Task: estimate the DFT-LDA result for HfO2, polar orthorhombic Pca21 structure, O sublattice 1.56% vacant with no charge compensation (epitaxial (001) film, 0% in-plane biaxial strain, Hf32O63 supercell, single domain, 1 = long axis, 3 = direction of P with fluorite as reference) (remark: not checked against measurements).
Answer: stiffness tensor element c11 427 GPa, stiffness tensor element c22 411 GPa, stiffness tensor element c33 385 GPa, stiffness tensor element c23 137 GPa, stiffness tensor element c13 135 GPa and stiffness tensor element c12 174 GPa

Task: estimate the GGA-PBEsol result for polar orthorhombic (Pca21) ZrO2 with Sc on 3.12% of the cation sites and Nb on 3.12% of the cation sites (stress-free, one quasi-random Zr30ScNbO64 cell, single domain, axis 1 the long one and 3 along the polarization as counted from fluorite) (remark: not checked against measurements).
Answer: stiffness tensor element c11 360 GPa, stiffness tensor element c22 372 GPa, stiffness tensor element c33 362 GPa, stiffness tensor element c23 124 GPa, stiffness tensor element c13 109 GPa and stiffness tensor element c12 142 GPa

Task: estimate the HSE result for polar orthorhombic (Pca21) HfO2 with Gd on 6.25% of the cation sites and compensating vacancies on 1.56% of the O sites (stress-free, one quasi-random Hf30Gd2O63 cell, single domain, axis 1 the long one and 3 along the polarization as counted from fluorite) (remark: not checked against measurements).
Answer: stiffness tensor element c11 354 GPa, stiffness tensor element c22 398 GPa, stiffness tensor element c33 395 GPa, stiffness tensor element c23 128 GPa, stiffness tensor element c13 104 GPa and stiffness tensor element c12 138 GPa

Q: What does DFT-LDA give for La-doped polar orthorhombic Hf0.5Zr0.5O2 (Pca2₁) with La on 6.25% of cation sites and charge-compensating vacancies on 1.56% of O sites (single-domain (001) epitaxial film at +1% in-plane biaxial strain, single Hf15Zr15La2O63 SQS, 1 ∥ long axis, 3 ∥ polarization defined relative to the fluorite phase) (remark: not checked against measurements)?
A: The stiffness tensor element c11 is 343 GPa, the stiffness tensor element c22 is 363 GPa, the stiffness tensor element c33 is 347 GPa, the stiffness tensor element c23 is 122 GPa, the stiffness tensor element c13 is 112 GPa and the stiffness tensor element c12 is 131 GPa.

Task: estimate the DFT-LDA result for polar orthorhombic (Pca21) HfO2 with Sc on 12.5% of the cation sites and compensating vacancies on 3.12% of the O sites ((111) film at +2% biaxial strain, one quasi-random Hf28Sc4O62 cell, single domain, axis 1 the long one and 3 along the polarization as counted from fluorite) (remark: not checked against measurements).
Answer: stiffness tensor element c11 341 GPa, stiffness tensor element c22 377 GPa, stiffness tensor element c33 371 GPa, stiffness tensor element c23 117 GPa, stiffness tensor element c13 92 GPa and stiffness tensor element c12 131 GPa

Q: What does HSE give for Sc/V co-substituted Pca2₁ ZrO2 (Sc on 3.12% of cation sites, V on 3.12% of cation sites) (fully relaxed (zero stress), one Zr30ScVO64 SQS realization, single ferroelectric domain, Voigt axes 1 ∥ long lattice vector and 3 ∥ P counted from fluorite) (remark: not checked against measurements)?
A: The stiffness tensor element c11 is 296 GPa, the stiffness tensor element c22 is 385 GPa, the stiffness tensor element c33 is 384 GPa, the stiffness tensor element c23 is 126 GPa, the stiffness tensor element c13 is 84 GPa and the stiffness tensor element c12 is 114 GPa.

Task: estimate the DFT-LDA result for Ca,O-codoped wurtzite Al0.67Sc0.33N with 4.17% of the cation sites occupied by Ca and 4.17% of the anion sites by O (zero stress, one Al30Sc16Ca2N46O2 special quasirandom structure (SQS), single-domain) (remark: not checked against measurements).
Answer: stiffness tensor element c11 295 GPa, stiffness tensor element c12 164 GPa, stiffness tensor element c13 138 GPa, stiffness tensor element c33 164 GPa and stiffness tensor element c44 104 GPa

Q: What does r²SCAN give for wurtzite AlN with Zr on 6.25% of the cation sites and compensating vacancies on 2.08% of the cation sites ((0001) film at 0% biaxial strain, one quasi-random Al44Zr3N48 cell, single domain) (remark: not checked against measurements)?
A: The stiffness tensor element c11 is 368 GPa, the stiffness tensor element c12 is 141 GPa, the stiffness tensor element c13 is 109 GPa, the stiffness tensor element c33 is 318 GPa and the stiffness tensor element c44 is 114 GPa.

Task: estimate the r2SCAN+rVV10 result for Si,C-codoped wurtzite Al0.75Sc0.25N with 4.17% of the cation sites occupied by Si and 4.17% of the anion sites by C (zero stress, one Al34Sc12Si2C2N46 special quasirandom structure (SQS), single-domain) (remark: not checked against measurements).
Answer: stiffness tensor element c11 334 GPa, stiffness tensor element c12 152 GPa, stiffness tensor element c13 129 GPa, stiffness tensor element c33 242 GPa and stiffness tensor element c44 109 GPa

Task: estimate the r²SCAN result for Ca-doped polar orthorhombic Hf0.5Zr0.5O2 (Pca2₁) with Ca on 3.12% of cation sites and charge-compensating vacancies on 1.56% of O sites (single-domain (001) epitaxial film at 0% in-plane biaxial strain, single Zr16Hf15CaO63 SQS, 1 ∥ long axis, 3 ∥ polarization defined relative to the fluorite phase) (remark: not checked against measurements).
Answer: stiffness tensor element c11 357 GPa, stiffness tensor element c22 387 GPa, stiffness tensor element c33 387 GPa, stiffness tensor element c23 128 GPa, stiffness tensor element c13 109 GPa and stiffness tensor element c12 140 GPa

Q: What does GGA-PBEsol give for Ca-substituted wurtzite ZnO (8.33% cation-site substitution) ((0001) film, -2% epitaxial strain, one Zn44Ca4O48 SQS supercell, single-domain state) (remark: not checked against measurements)?
A: The stiffness tensor element c11 is 192 GPa, the stiffness tensor element c12 is 125 GPa, the stiffness tensor element c13 is 115 GPa, the stiffness tensor element c33 is 225 GPa and the stiffness tensor element c44 is 30 GPa.

Q: What does r²SCAN give for B-substituted wurtzite GaN (2.08% cation-site substitution) (zero stress, one Ga47BN48 special quasirandom structure (SQS), single-domain) (remark: not checked against measurements)?
A: The stiffness tensor element c11 is 366 GPa, the stiffness tensor element c12 is 133 GPa, the stiffness tensor element c13 is 96 GPa, the stiffness tensor element c33 is 404 GPa and the stiffness tensor element c44 is 99 GPa.

Q: What does GGA-PBEsol give for Mg/Hf co-substituted wurtzite-type AlN with cation fractions x_Mg = 12.5% and x_Hf = 12.5% and the dopants fully segregated to every second cation plane normal to [0001] (Al36Mg6Hf6N48 supercell, zero stress, monodomain) (remark: not checked against measurements)?
A: The stiffness tensor element c11 is 309 GPa, the stiffness tensor element c12 is 131 GPa, the stiffness tensor element c13 is 116 GPa, the stiffness tensor element c33 is 264 GPa and the stiffness tensor element c44 is 90 GPa.

Task: estimate the GGA-PBEsol result for polar orthorhombic (Pca21) HfO2 with Y on 6.25% of the cation sites, compensating vacancies on 1.56% of the O sites and uncompensated vacancies on 3.12% of the O sites (stress-free, one quasi-random Hf30Y2O61 cell, single domain, axis 1 the long one and 3 along the polarization as counted from fluorite) (remark: not checked against measurements; an electronic state is unsure).
Answer: stiffness tensor element c11 361 GPa, stiffness tensor element c22 363 GPa, stiffness tensor element c33 348 GPa, stiffness tensor element c23 123 GPa, stiffness tensor element c13 116 GPa and stiffness tensor element c12 149 GPa

Q: What does HSE give for wurtzite-type AlN with Sc substituting 41.7% of the cations in c-axis-oriented columns (Al28Sc20N48 supercell, zero stress, monodomain)?
A: The stiffness tensor element c11 is 304 GPa, the stiffness tensor element c12 is 155 GPa, the stiffness tensor element c13 is 135 GPa, the stiffness tensor element c33 is 180 GPa and the stiffness tensor element c44 is 109 GPa.

Task: estimate the DFT-LDA result for wurtzite AlN co-doped with Ca (16.7% of cation sites) and Ge (16.7% of cation sites) (zero stress, one Al32Ca8Ge8N48 special quasirandom structure (SQS), single-domain) (remark: not checked against measurements).
Answer: stiffness tensor element c11 298 GPa, stiffness tensor element c12 129 GPa, stiffness tensor element c13 106 GPa, stiffness tensor element c33 286 GPa and stiffness tensor element c44 84 GPa